silver aluminium oxide (AgAlO$_2$) (space group No. 123) by vdW-DF-cx => calculated band gap 0.00 eV [measured: AgAlO2 (β, cristobalite type): band gap = 2.95 eV]
gallium monoarsenide (GaAs) (space group No. 166) by HSE06@PBE => calculated band gap 0.76 eV [measured: GaAs (phase not stated): band gap = 1.43 eV (E0 gap)]
Ga$_5$AlP$_6$ (space group No. 146) by PBE0@PBE => calculated band gap 2.80 eV
rock salt magnesium monoxide by GW (G0W0@PBEsol) => calculated band gap 6.87 eV [measured: band gap = 7.7 eV (approximate)]
ordered Ga$_{0.5}$Al$_{0.5}$As$_{0.5}$Sb$_{0.5}$ (space group No. 156), -0.8% strain applied along the [0001] axis by HSE06@PBE => calculated band gap 0.74 eV
Cu$_2$PbGeS$_4$ (space group No. 82), under biaxial strain of -1.2% in the (001) plane by r²SCAN => calculated band gap 0.84 eV [measured: unstrained Cu2PbGeS4 (phase not stated): band gap = 1.55 eV (trigonal)]
InBNP (space group No. 156) by rev-vdW-DF2 => calculated band gap 0.00 eV
KBr (space group Pm-3m), on the lattice of TlBr by optB88-vdW => calculated band gap 4.05 eV [measured: unstrained KBr (rock-salt, Fm-3m): band gap = 7.5 eV (approximate)]
NbW$_3$C$_2$N$_2$ (space group No. 25), under biaxial strain of +1% in the (001) plane by GGA-PBEsol => calculated band gap 0.00 eV
Cu2CdSnO4 (space group P-3m1), +1.5% biaxial strain in the (0001) plane, other dimensions held by LDA => calculated band gap 0.00 eV
TiO2 (space group P6222) by HSE => calculated band gap 4.99 eV [measured: TiO2 (anatase, I41/amd): band gap = 3.2 eV (bulk)]
TaNbO5 (space group P2/m), +0.75% biaxial strain in the (001) plane by HSE06@PBE => calculated band gap 4.41 eV